urusovite CuAlO(AsO4) by r²SCAN shifted to the HSE06 gap -> refractive index in the long-wavelength limit 1.68, high-frequency dielectric constant ε∞ 2.82, refractive index at 589 nm 1.70, Δn(λ → ∞) 0.088, birefringence Δn at 589 nm 0.102, Abbe number 41 [experimental value: refractive index = 1.718 (at 589 nm, middle principal value)]
O3 Rb3 Se1 V1 in R3c by r²SCAN+rVV10 shifted to the HSE06 gap -> refractive index in the long-wavelength limit 1.82, high-frequency dielectric constant ε∞ 3.31, refractive index at 589 nm 1.88, Δn(λ → ∞) 0.064, birefringence Δn at 589 nm 0.099, Abbe number 20